Simulation summary

We ran PBEsol on Ca$_3$Mg$_2$Cu$_2$As$_4$ (space group P-3m1) and found that its computed lowest direct band-gap energy E$_{dir}$ is 0.665 eV.

We ran HSE06 on Rb$_2$PbCl$_6$ (space group P-3m1) (same cell size and shape as Cs$_2$PbCl$_6$) and found that its lowest ω$_{opt}$(Γ) (< 0 if imaginary) is -27.20 1/cm.